DFT results

Mg2Co3Cu (R-3m)
functional: r²SCAN
unsigned quadrupole coupling constant (QCC) of Co: 40.2 MHz
maximum cobalt nuclear quadrupole resonance (NQR) frequency: 8.05 MHz
principal component of the electric field gradient at the copper site: -7.06 ×10²¹ V/m²
Cu-site field-gradient asymmetry parameter: 0.00
unsigned quadrupole coupling constant (QCC) of Cu: 37.5 MHz
maximum copper nuclear quadrupole resonance (NQR) frequency: 18.8 MHz

Cu2CoSnSe4 (I-42m)
functional: r²SCAN
unsigned quadrupole coupling constant (QCC) of Co: 12.0 MHz
maximum cobalt nuclear quadrupole resonance (NQR) frequency: 2.58 MHz
principal component of the electric field gradient at the tin site: 1.49 ×10²¹ V/m²
Sn-site field-gradient asymmetry parameter: 0.06
principal component of the electric field gradient at the selenium site: 25.4 ×10²¹ V/m²
Se-site field-gradient asymmetry parameter: 0.18

Na3Co(CO3)2Cl (Fd-3)
functional: r²SCAN+U
unsigned quadrupole coupling constant (QCC) of O: 8.04 MHz
maximum oxygen nuclear quadrupole resonance (NQR) frequency: 2.14 MHz
principal component of the electric field gradient at the chlorine site: 1.38 ×10²¹ V/m²
Cl-site field-gradient asymmetry parameter: 0.00
unsigned quadrupole coupling constant (QCC) of Cl: 2.73 MHz
maximum chlorine nuclear quadrupole resonance (NQR) frequency: 1.37 MHz

C14H12CoN2O10 (P-1)
functional: r²SCAN+rVV10
unsigned quadrupole coupling constant (QCC) of Co: 171 MHz
maximum cobalt nuclear quadrupole resonance (NQR) frequency: 36.1 MHz

KSrBe2(BO3)2F (P6_3/m)
functional: r²SCAN
unsigned quadrupole coupling constant (QCC) of Sr: 54.2 MHz
maximum strontium nuclear quadrupole resonance (NQR) frequency: 9.04 MHz
principal component of the electric field gradient at the beryllium site: 0.52 ×10²¹ V/m²
Be-site field-gradient asymmetry parameter: 0.00
unsigned quadrupole coupling constant (QCC) of Be: 0.663 MHz
maximum beryllium nuclear quadrupole resonance (NQR) frequency: 0.331 MHz

SrMg2Pd2Sn2 (R-3m)
functional: r²SCAN
unsigned quadrupole coupling constant (QCC) of Mg: 4.26 MHz
maximum magnesium nuclear quadrupole resonance (NQR) frequency: 1.28 MHz
principal component of the electric field gradient at the palladium site: 0.46 ×10²¹ V/m²
Pd-site field-gradient asymmetry parameter: 0.00
unsigned quadrupole coupling constant (QCC) of Pd: 7.42 MHz
maximum palladium nuclear quadrupole resonance (NQR) frequency: 2.23 MHz

K2CaCuBr5 (Cmc21)
functional: r²SCAN+rVV10
unsigned quadrupole coupling constant (QCC) of Cu: 19.5 MHz
maximum copper nuclear quadrupole resonance (NQR) frequency: 10.1 MHz

Y5Ge2Bi2 (Cmce)
functional: r²SCAN+rVV10
unsigned quadrupole coupling constant (QCC) of Bi: 107 MHz
maximum bismuth nuclear quadrupole resonance (NQR) frequency: 17.0 MHz

Al2VO5 (Cmcm)
functional: r²SCAN+U
unsigned quadrupole coupling constant (QCC) of V: 14.2 MHz
maximum vanadium nuclear quadrupole resonance (NQR) frequency: 3.01 MHz

CaScAlSiO6 (P2_1/c)
functional: r²SCAN
unsigned quadrupole coupling constant (QCC) of Sc: 4.51 MHz
maximum scandium nuclear quadrupole resonance (NQR) frequency: 0.948 MHz
principal component of the electric field gradient at the aluminum site: -2.33 ×10²¹ V/m²
Al-site field-gradient asymmetry parameter: 0.45
unsigned quadrupole coupling constant (QCC) of Al: 8.27 MHz
maximum aluminum nuclear quadrupole resonance (NQR) frequency: 2.39 MHz

K3Na3VI8 (R-3m)
functional: r²SCAN+U+rVV10
unsigned quadrupole coupling constant (QCC) of Na: 0.522 MHz
maximum sodium nuclear quadrupole resonance (NQR) frequency: 0.270 MHz
principal component of the electric field gradient at the vanadium site: 0.101 ×10²¹ V/m²
V-site field-gradient asymmetry parameter: 0.00
unsigned quadrupole coupling constant (QCC) of V: 0.127 MHz
maximum vanadium nuclear quadrupole resonance (NQR) frequency: 0.027 MHz

KPuGeSe4 (P21)
functional: r²SCAN+rVV10
unsigned quadrupole coupling constant (QCC) of Ge: 8.32 MHz
maximum germanium nuclear quadrupole resonance (NQR) frequency: 1.32 MHz

MnFeZnGa (I-4m2)
functional: r²SCAN
unsigned quadrupole coupling constant (QCC) of Ga: 23.1 MHz
maximum gallium nuclear quadrupole resonance (NQR) frequency: 11.6 MHz

LaCu2ScO2Se2 (P4mm)
functional: r²SCAN
unsigned quadrupole coupling constant (QCC) of Cu: 9.67 MHz
maximum copper nuclear quadrupole resonance (NQR) frequency: 5.19 MHz
principal component of the electric field gradient at the scandium site: 6.67 ×10²¹ V/m²
Sc-site field-gradient asymmetry parameter: 0.00
unsigned quadrupole coupling constant (QCC) of Sc: 35.5 MHz
maximum scandium nuclear quadrupole resonance (NQR) frequency: 7.60 MHz

ordered Rb1.5K0.5ThSe3 (C2/m)
functional: r²SCAN+rVV10
unsigned quadrupole coupling constant (QCC) of Th: 1090 MHz
maximum thorium nuclear quadrupole resonance (NQR) frequency: 309 MHz

LaMn4Si2 (P4_2/mnm)
functional: r²SCAN
unsigned quadrupole coupling constant (QCC) of Mn: 16.0 MHz
maximum manganese nuclear quadrupole resonance (NQR) frequency: 4.61 MHz
principal component of the electric field gradient at the silicon site: -0.80 ×10²¹ V/m²
Si-site field-gradient asymmetry parameter: 0.80

La2Ru2Sn2N (C2/m)
functional: r²SCAN
unsigned quadrupole coupling constant (QCC) of N: 1.38 MHz
maximum nitrogen nuclear quadrupole resonance (NQR) frequency: 1.10 MHz

LaMg2Ni2 (I4/mmm)
functional: r²SCAN
unsigned quadrupole coupling constant (QCC) of Mg: 0.730 MHz
maximum magnesium nuclear quadrupole resonance (NQR) frequency: 0.219 MHz
principal component of the electric field gradient at the nickel site: -2.71 ×10²¹ V/m²
Ni-site field-gradient asymmetry parameter: 0.00
unsigned quadrupole coupling constant (QCC) of Ni: 10.6 MHz
maximum nickel nuclear quadrupole resonance (NQR) frequency: 5.30 MHz

RbK2AgO (P4/mmm)
functional: r²SCAN+rVV10
unsigned quadrupole coupling constant (QCC) of K: 12.8 MHz
maximum potassium nuclear quadrupole resonance (NQR) frequency: 6.42 MHz
principal component of the electric field gradient at the silver site: -0.33 ×10²¹ V/m²
Ag-site field-gradient asymmetry parameter: 0.00
principal component of the electric field gradient at the oxygen site: -0.72 ×10²¹ V/m²
O-site field-gradient asymmetry parameter: 0.00

TiTa2Mo6 (P-31m)
functional: r²SCAN
unsigned quadrupole coupling constant (QCC) of Mo: 0.504 MHz
maximum molybdenum nuclear quadrupole resonance (NQR) frequency: 0.151 MHz

Mg2NiPdGe2 (Ibam)
functional: r²SCAN
unsigned quadrupole coupling constant (QCC) of Ni: 3.91 MHz
maximum nickel nuclear quadrupole resonance (NQR) frequency: 2.03 MHz
principal component of the electric field gradient at the palladium site: 2.75 ×10²¹ V/m²
Pd-site field-gradient asymmetry parameter: 0.49
unsigned quadrupole coupling constant (QCC) of Pd: 44.0 MHz
maximum palladium nuclear quadrupole resonance (NQR) frequency: 12.6 MHz

Sr3MgZn2 (P4/mmm)
functional: r²SCAN
unsigned quadrupole coupling constant (QCC) of Zn: 0.577 MHz
maximum zinc nuclear quadrupole resonance (NQR) frequency: 0.173 MHz

CoSb2S2O4F12 (P-1)
functional: r²SCAN+U+rVV10
unsigned quadrupole coupling constant (QCC) of Sb: 99.3 MHz
maximum antimony nuclear quadrupole resonance (NQR) frequency: 29.0 MHz
principal component of the electric field gradient at the sulfur site: -18.0 ×10²¹ V/m²
S-site field-gradient asymmetry parameter: 0.52
unsigned quadrupole coupling constant (QCC) of S: 30.2 MHz
maximum sulfur nuclear quadrupole resonance (NQR) frequency: 15.7 MHz

CaIn2ZrO6 (R3)
functional: r²SCAN
unsigned quadrupole coupling constant (QCC) of Zr: 23.0 MHz
maximum zirconium nuclear quadrupole resonance (NQR) frequency: 6.89 MHz

Rb2BaSnTe4 (I-42m)
functional: r²SCAN+rVV10
unsigned quadrupole coupling constant (QCC) of Ba: 55.4 MHz
maximum barium nuclear quadrupole resonance (NQR) frequency: 27.7 MHz
principal component of the electric field gradient at the tin site: 0.036 ×10²¹ V/m²
Sn-site field-gradient asymmetry parameter: 0.00
principal component of the electric field gradient at the tellurium site: 55.2 ×10²¹ V/m²
Te-site field-gradient asymmetry parameter: 0.14

SrPt2Sb2 (C2/m)
functional: r²SCAN
unsigned quadrupole coupling constant (QCC) of Sb: 248 MHz
maximum antimony nuclear quadrupole resonance (NQR) frequency: 73.6 MHz

MnV2SbO8 (Cmmm)
functional: r²SCAN+U
unsigned quadrupole coupling constant (QCC) of V: 6.06 MHz
maximum vanadium nuclear quadrupole resonance (NQR) frequency: 1.20 MHz
principal component of the electric field gradient at the antimony site: -7.90 ×10²¹ V/m²
Sb-site field-gradient asymmetry parameter: 0.43
unsigned quadrupole coupling constant (QCC) of Sb: 104 MHz
maximum antimony nuclear quadrupole resonance (NQR) frequency: 30.1 MHz

InGa2 (Imma)
functional: r²SCAN
unsigned quadrupole coupling constant (QCC) of Ga: 18.5 MHz
maximum gallium nuclear quadrupole resonance (NQR) frequency: 10.1 MHz

C17H9Cl2NO3Zn (P-1)
functional: r²SCAN+rVV10
unsigned quadrupole coupling constant (QCC) of Zn: 3.89 MHz
maximum zinc nuclear quadrupole resonance (NQR) frequency: 1.04 MHz

Nb2CrRu (P4/mmm)
functional: r²SCAN
unsigned quadrupole coupling constant (QCC) of Cr: 7.34 MHz
maximum chromium nuclear quadrupole resonance (NQR) frequency: 3.67 MHz
principal component of the electric field gradient at the ruthenium site: -1.80 ×10²¹ V/m²
Ru-site field-gradient asymmetry parameter: 0.00
unsigned quadrupole coupling constant (QCC) of Ru: 20.0 MHz
maximum ruthenium nuclear quadrupole resonance (NQR) frequency: 6.01 MHz

Ta3VMo2 (P4/mmm)
functional: r²SCAN
unsigned quadrupole coupling constant (QCC) of Mo: 0.176 MHz
maximum molybdenum nuclear quadrupole resonance (NQR) frequency: 0.053 MHz

C16H10F10KNO (P-1)
functional: r²SCAN+rVV10
unsigned quadrupole coupling constant (QCC) of O: 11.5 MHz
maximum oxygen nuclear quadrupole resonance (NQR) frequency: 3.11 MHz
principal component of the electric field gradient at the nitrogen site: 8.18 ×10²¹ V/m²
N-site field-gradient asymmetry parameter: 0.23
unsigned quadrupole coupling constant (QCC) of N: 4.04 MHz
maximum nitrogen nuclear quadrupole resonance (NQR) frequency: 3.26 MHz